First-principles data

Compound & Method & Valence band discontinuity ΔEv (positive if higher in La2O3) [eV] & Conduction band discontinuity ΔEc (positive if higher in La2O3) [eV] \\
\hline
cubic BaS(100) covered by cubic La2O3(110) & r2SCAN+rVV10 with HSE06 band edges & -0.92 & 0.93 \\